AlGaBAs2P in C2 | vdW-DF2 | electron effective mass 0.37 m₀
AcAt3 in P63/m | sX-LDA | electron effective mass 0.74 m₀